- Y3Rh intermetallic (space group #62), (0 0 1) surface plane, top layer Rh, then Y: DFT (r2SCAN) directionally averaged tensile surface stress -0.2 N/m
- GeSiO4 (space group I-4), (112) surface, ending in O over GeSi, from the bulk band edges: DFT (r2SCAN) E_vac − E_VBM 8.93 eV
- MgCoBO4 (space group #62), Mg-site Al: r²SCAN with HSE06 band edges emission linewidth at 300 K for hole capture by the 0 charge state 0.48 eV
- RbPt2S3 (space group R-3m), Cl on S's site: r²SCAN with HSE06 band edges no. of unpaired electrons for defect charge +1 0.00, no. of unpaired electrons for defect charge 0 1, no. of unpaired electrons for defect charge -1 0.00
- Mg3BN3 (magnesium boronitride) (space group #194), (11-20) surface plane, top layer Mg3BN3, then Mg3BN3: DFT (r2SCAN) calculated surface gap 1.83 eV
- wurtzite aluminium nitride, Ti interstitial: DD-RSH-CAM zero-phonon line energy E_ZPL for capture of an electron by the defect with charge +3 3.72 eV, lattice reorganization energy λ (e⁻ capture, initial q = +3) 0.91 eV, vertical emission energy for radiative electron capture by the +3 state 2.81 eV, emission linewidth at 300 K for electron capture by the +3 charge state 0.70 eV
- YAB (YAl3(BO3)4) (space group R32), (01-12) surface, ending in O over YBO (out of YAlB2O2) and O, from the bulk band edges: DFT (r2SCAN) electron affinity 1.34 eV
- scandium titanium nitride (ScTi9N9) (space group #2): DFT (r2SCAN) nearest-neighbour Ti–N distance 2.05 angstrom, nearest-neighbour Sc–N distance 2.17 angstrom
- monoclinic hafnium dioxide (space group #14), Hf-site Zr neighboring Hf-site Y: DFT (r2SCAN) ΔE relative to the closest pair (lowest found, q = -1, d = 4.54 Å) 0.01 eV
- Y6SeO12 (space group #148), O-site C, 18f (0.03, 0.23, 0.4), at equilibrium with the competing phases the host would decompose into: r²SCAN with HSE06 band edges (remark: further charges may be stable) formation energy E_f of the defect with charge +4 for a Fermi level at the top of the valence band 1.89 eV, formation energy E_f of the defect with charge +3 for a Fermi level at the top of the valence band 3.86 eV, formation energy E_f of the defect with charge +2 for a Fermi level at the top of the valence band 5.45 eV, formation energy E_f of the defect with charge +1 for a Fermi level at the top of the valence band 7.93 eV, formation energy E_f of the defect with charge 0 for a Fermi level at the top of the valence band 9.70 eV
- ternary skutterudite Rh2Ge3Se3, Se vacancy, 18f position, fractional coordinates 0.02, 0.19, 0.33, synthesis conditions most favouring the defect: r²SCAN with HSE06 band edges defect formation energy at mid-gap 2.53 eV
- ZrSe1.125S1.875 (space group P21/m), random alloy: r²SCAN+rVV10 ⟨dNN(Zr–Se)⟩ 2.77 angstrom, ⟨dNN(Zr–S)⟩ 2.69 angstrom, average first-neighbour Se–Se interatomic distance 2.34 angstrom, ⟨dNN(Se–S)⟩ 2.22 angstrom, average first-neighbour S–S interatomic distance 2.07 angstrom
- indium beta-alumina (InAl11O17), (0001) surface plane, top layer half a layer of InO, then Al: DFT (r2SCAN) calculated surface gap 3.56 eV
- half-Heusler HfCoSb (space group #216), Sb-site N: r²SCAN with HSE06 band edges (remark: further charges may be stable) no. of unpaired electrons for defect charge +2 2, no. of unpaired electrons for defect charge -1 1, no. of unpaired electrons for defect charge -2 0.00, no. of unpaired electrons for defect charge -3 1, no. of unpaired electrons for defect charge -4 0.00
- lanthanum yttrium oxide (LaY7O12) (space group #15), (0 1 1) surface plane, top layer 3 O, then 6 O: DFT (r2SCAN) outward displacement of the outermost O atoms relative to the slab centre -0.13 angstrom
- TiFeP (space group Pnma), dilute F solute on P's site: DFT (r2SCAN) (remark: with a chemical potential of -2.33 eV for the replaced atom) enthalpy of solution from the pure element -1.16 eV
- ZnTe (space group F-43m), In on Zn's site, in the growth that favours it most: r²SCAN+rVV10 with HSE06 band edges (remark: further charges may be stable) defect formation energy at mid-gap 0.55 eV
- alpha-pentatantalum trisilicide (space group #140), Si–Ta exchange defect, charge: 0: DFT (r2SCAN) formation energy of a close antisite pair 4.45 eV
- Na3Cd2AsO6 (space group #12), electron trapped by its own lattice distortion: DFT (r2SCAN) (remark: no self-trapped carrier was found) energy gain of the trapped state over the delocalized state 0.00 eV
- ZrRhSb (space group F-43m), N on Sb's site: r²SCAN with HSE06 band edges ZPL (h⁺ capture at q = -2) 0.79 eV, reorganization energy for hole capture by the q = -2 defect 0.18 eV, avg. phonon energy (h⁺ capture at q = -2) 15 meV, Huang–Rhys factor (lower bound) for hole capture in the -2 charge state 11.9, classical activation energy for non-radiative capture of a hole by the defect with charge -2 0.52 eV, free-to-bound emission peak (radiative hole capture, initial q = -2) 0.61 eV
- marcasite lithium superoxide(0 1 0) surface (space group #58), top layer O, then Li, from the bulk band edges: hybrid DFT (HSE06) electron affinity 4.49 eV
- ZnSe, Sn migration by the interstitial mechanism, zinc-blende, charge 0: RPA+ on r²SCAN's orbitals (remark: this method missed its lab check) migration energy for three-dimensional diffusion 0.52 eV
- ReBe2 intermetallic (space group #194), (10-10) surface plane, top layer 2 Be, then Re2Be: DFT (r2SCAN) work function 4.91 eV
- Mg2HgCdSe4 (space group I-42m), Li on Hg's site: DD-RSH-CAM (remark: further charges may be stable) (-/+) charge transition level above the VBM 0.64 eV, (-/+) charge transition level below the CBM 1.94 eV